[r2SCAN] Sn5Al4Li9(10-10) slab (P-3m1), Li3AlSn2-terminated, with Li3Al2Sn beneath: electron work function = 3.5 eV
[r2SCAN] In8IrLa2(001) slab (P4/mmm), LaIn-terminated, with 2 In beneath: electron work function = 3.2 eV
[r2SCAN] Ga2Rh3Sc(0001) slab (P-3m1), terminated by a half layer of Rh, with Ga beneath: electron work function = 4.8 eV
[r2SCAN] AlRhY4(100) slab (F-43m), terminated by 2 Al, with Y beneath: electron work function = 3.5 eV
[r2SCAN] Hf3Y5N8(10-11) slab (R-3m), terminated by a half layer of Y2Hf2, with 4 N beneath: electron work function = 3.7 eV
[r2SCAN] ZrFeP (Pnma), (100) surface, ending in half a plane of Zr over Fe: electron work function = 3.7 eV
[r2SCAN] Cu3Y2Ca(001) slab (P4/mmm), Ca-terminated, with Cu beneath: electron work function = 3.3 eV
[r2SCAN] SrMo2P3O12(01-12) slab (R-3c), terminated by a half layer of Sr, with O beneath: electron work function = 4.8 eV
[r2SCAN] B2 IrZr(111) slab, terminated by a half layer of Ir, with Zr beneath: electron work function = 3.8 eV
[r²SCAN+rVV10] Bi8Te3(0001) slab (R-3m), Bi-terminated, with Bi, Bi, Bi and Bi beneath: electron work function = 4.1 eV
[r²SCAN+rVV10] BiAgCa(10-12) slab (P63mc), terminated by a half layer of Ag, with Bi beneath: electron work function = 3.9 eV
[r2SCAN] CrV2Ge(100) slab (P42/mmc), terminated by a half layer of V, with V2Ge beneath: electron work function = 4.0 eV
[r2SCAN] CuNbTe2 (P21/m), (001) surface, ending in Cu over Te: electron work function = 4.2 eV
[r2SCAN] Zn2LaSrSi2(10-11) slab (P-3m1), La-terminated, with Zn beneath: electron work function = 2.5 eV
[r2SCAN] CrTiAs2(10-10) slab (P-3m1), As-terminated, with Cr beneath: electron work function = 5.0 eV
[r2SCAN] NiSc6Te2(0001) slab (P-62m), Sc3Ni-terminated, with Sc3Te2 beneath: electron work function = 3.2 eV
[r2SCAN] ordered HfCoIrGa0.5Al0.5(101) slab (P-4m2), terminated by 2 Hf, with 2 Ir beneath: electron work function = 3.0 eV
[r2SCAN] CuHf4P(100) slab (P4/mcc), terminated by a half layer of Cu, with Hf beneath: electron work function = 3.8 eV
[r2SCAN] CoPrSb2(001) slab (P4/nmm), terminated by 2 Sb, with Pr beneath: electron work function = 5.1 eV
[r2SCAN] Ta3Sb (Pm-3n), (110) surface, ending in Sb over Ta: electron work function = 4.4 eV
[r2SCAN] AgCaP(10-10) slab (P-62m), Ag-terminated, with P beneath: electron work function = 3.6 eV
[r2SCAN] AlMn3C(110) slab (Pm-3m), MnAlC-terminated, with 2 Mn beneath: electron work function = 4.4 eV
[r2SCAN] Co2CaGeSi(101) slab (I4mm), terminated by a half layer of Ca, with Co beneath: electron work function = 2.8 eV
[r2SCAN] In3Rh4Sc(101) slab (I4/mmm), In-terminated, with Rh and Sc beneath: electron work function = 4.2 eV